Ag1 Ga2 S2 Sb1 (space group Cmc2_1) was studied in r2SCAN, where its density equals 5.00 g/cm³, its formation energy ΔEcp relative to the most competing phases equals 84 meV per atom, its cohesion energy equals 3.27 eV atom⁻¹ and its D(EF) equals 0.00 per eV per atom.